DFT results

r²SCAN+U run on O9 V2 Zn4 in No. 4 finished: density ρ = 4.67 g/cc, decomposition energy ΔEd (compound minus competing phases) = 8 meV per atom